Computed values

Within PET-OMat-S (machine-learned potential), Hg2ZnS2Se (P3m1) is found to have a volume of 25.8 Å³ per atom.

YIn3Ga3AlN8 (Pm) was studied in PET-MAD-S 1.6+D3(BJ) (machine-learned potential), where its volume equals 13.4 Å³ per atom.